Within EAM (force field), AgCu [P2_1/m, monoclinic] (-0.75% uniaxial strain along [001]) is found to have a ΔE vs. the undeformed cell of 0.218 meV/atom and a tension-positive uniaxial stress of -0.648 GPa.

Within DSH, TiSHBr [R3m, rhombohedral] is found to have a strong-absorption onset (α = 10 μm⁻¹) of 2.522 eV, a 589 nm reflectivity of 27.96 %, a refractive index at 589 nm of 3.245, an extinction coefficient at 589 nm of 0.000, a refractive index at 193 nm of 1.747 and an extinction coefficient at 193 nm of 1.864.

Sc2S2Se [R-3m, rhombohedral] was studied in SCAN+rVV10, where its orientationally averaged effective hole mass (harmonic average) equals 0.942 m₀.

CsBrF6 [R-3m] was studied in vdW-DF3-opt1, where its theoretical E_gap equals 4.11 eV.